DFT results

According to r²SCAN+rVV10, a T-phase (P42/nmc) Hf0.5Zr0.5O2 (112) film with 6 layers of metal ions and vacuum on both sides (indices in the a, b, c = 3.6, 3.6, 5.2 Å setting, Hf/Zr alternating plane by plane, adsorbate-free) (remark: not checked against measurements; the film left that phase as it relaxed, and what it became depends on the search) has an excess stress per surface in the direction of the 5.06 Å cell edge (positive values tensile) of -2.88 N/m, an excess in-plane normal force per unit width per face perpendicular to the 5.06 Å cell edge (positive in tension) of -0.10 N/m and a magnitude of the excess shear force per unit length per face along the 5.06 Å cell edge of 0.02 N/m.
According to r²SCAN+rVV10, an unsupported 2-cation-layer (001) slab cleaved from ferroelectric o-ZrO2 (Pca21) (bulk polarization along c, pristine surfaces, named by the polarization of the unrelaxed slab) (remark: not checked against measurements; the film left that phase as it relaxed, and what it became depends on the search) has an excess stress per surface in the direction of the 5.06 Å cell edge (positive values tensile) of 0.77 N/m, an excess in-plane normal force per unit width per face perpendicular to the 5.06 Å cell edge (positive in tension) of 1.60 N/m and a magnitude of the excess shear force per unit length per face along the 5.06 Å cell edge of 4.68 N/m.